Computed values

crystal; case; method; remark; segregation energy from a substitutional site in bulk Mo (negative if bound) [eV]
Ar segregated at the Σ9 (221)[1-10] symmetric tilt grain boundary in bcc Mo; substituting on the most open Mo site, one solute atom per 0.89 nm²; r²SCAN; this method missed its lab check; -2.85